Simulation summary

At the DFT-LDA level, Cs<sub>2</sub>Sn<sub>2</sub>Br<sub>3</sub>Cl<sub>2</sub>I (Amm2) (remark: doubtful: the cell and its end members may not have kept one structure) shows a mixing enthalpy with respect to Amm2 Cs<sub>2</sub>Sn<sub>2</sub>Cl<sub>5</sub>I and Amm2 Cs<sub>2</sub>Sn<sub>2</sub>Br<sub>5</sub>I of 5.005 meV atom⁻¹.